Sr2YbOsO6 (P2_1/c) by r²SCAN shifted to the HSE06 gap → index of refraction at 589 nm for light polarized perpendicular to the ab-plane 2.24, real part of the refractive index for E ∥ a at 589 nm 2.52, real part of the refractive index for E ∥ b at 589 nm 2.64
La3EuZr4O14 (R-3m) by r²SCAN shifted to the HSE06 gap → refractive index for 589 nm light polarised normal to the c axis 2.01, index of refraction for c-polarized light (589 nm) 2.00
Ba2FeMoO6 (Immm) by r²SCAN+U shifted to the HSE06 gap → real part of the refractive index for E ∥ a at 589 nm 2.07, real part of the refractive index for E ∥ b at 589 nm 2.19, index of refraction for c-polarized light (589 nm) 2.04
SrNbF6 (C2) by r²SCAN shifted to the HSE06 gap → refractive index n at 16° from [100] (λ = 589 nm) 1.48, real part of the refractive index at 589 nm with the electric field 3° off the b axis 1.48, refractive index at 589 nm at 17° to the c axis 1.50